rock-salt magnesium oxide; HSE06; static relative permittivity: 10.0; vs observed: static permittivity = 9.65
Li2SO4·H2O (P2_1, no. 4); HSE06+D3; static relative permittivity: 5.7; vs observed: static permittivity = 6.5 (298 K, epsilon33 component)